DFT results

At the MACE-MPA-0 (machine-learned potential) level, the (100) surface of UOS in P4/nmm (7.5 Å film) shows a γ_surf of 0.88 J m-2.